Q: What does DFT (r2SCAN) give for the V_{Sr}⁰ defect (site 2 of 2) in Sr₂LaInTe₄ [No. 10] (relative to the pure elements, supercell of 32 atoms)?
A: The formation enthalpy is 4.10 eV.

Q: What does hybrid DFT (HSE06) give for the V_{Ga}⁰ defect (site 3 of 3) in Ga₃AlNAs₃ [No. 6] (relative to the pure elements, supercell of 32 atoms) (remark: doubtful: it includes the strain energy of another functional's geometry)?
A: The formation enthalpy is 2.92 eV.

Q: What does DFT (LDA) give for a neutral Zr interstitial in SrZrTeO6 [P312] (27-atom cell, from the pure elements) (remark: doubtful: it includes the strain energy of another functional's geometry)?
A: The formation enthalpy is -4.86 eV.

Q: What does DFT-PBEsol give for the V_{S}⁰ defect in Pb₄SSe₂Te [No. 2] (relative to the pure elements, supercell of 32 atoms) (remark: doubtful)?
A: The formation enthalpy is 2.06 eV.